Computed values

formula & symmetry & case & theory & result \\
\hline
monoclinic AgCdAlTe$_{3}$ & Cc, monoclinic & - & r2SCANh & calculated E$_{g}$ (direct) 1.57 eV; calculated E$_{g}$^SOC 1.43 eV; theoretical density 5.43 g/cc; decomposition energy (negative if stable) 21 meV per atom \\
orthorhombic PbCr$_{2}$SeO$_{8}$ & Cmmm, orthorhombic & - & r2SCAN+U & theoretical density 6.73 g/cc; decomposition energy (negative if stable) 204 meV per atom \\
Cu2Nb2O7 & C2/c & - & r2SCAN+U & mean atomic volume 14 Å3/atom \\
triclinic V$_{13}$Re$_{2}$ & P$\bar{1}$, triclinic & (1$\bar{2}$1) face & r²SCAN & surface formation energy 2.8 J/m2 \\